Simulation summary

When the manganese-containing Σ = 3 (112)[1-10] symmetrical tilt boundary in face-centred cubic Rh (substituted for Rh, areal solute concentration 5.65 atoms/nm²) is calculated with r²SCAN + Landauer transport (remark: this method missed its lab check on pure metals' clean boundaries; the solute hardly binds there; the solute's site lies off the boundary plane; what a magnetic solute adds depends strongly on the functional; may not be converged), the RA_↑ is 0.966 fΩ m² and the spin-down resistance-area product is 1.45 fΩ m².